Calculated properties

| compound | system | functional | remark | Zn 2p BE shift vs. mean Zn BE of the defect-free film [eV] |
|---|---|---|---|---|
| a-InGaZnO4 at a low density of 5.53 g/cm³ | Zn atom (with a share of the trapped electrons; neighbours O at 1.95, 1.99 and 2.11 Å; nearest metal Zn at 2.52 Å; 2.46 Å from the defect) at an O vacancy holding one H (charge -1; as H on metal; the missing O was bonded to 1 Ga and 3 Zn; nearest metals Zn at 2.0 Å, Ga at 2.2 Å, Zn at 2.5 Å, Zn at 2.5 Å and Zn at 2.7 Å) | HSE06 ΔSCF on r2SCAN geometries | not checked against measurements; a learned potential made the glass; it may ionize in a larger cell; metals trap two of the electrons, and in HSE06 such forms are almost never as stable as charge +1; without the cell's charged background, about 0.2 eV higher per unit of positive charge | -0.76 |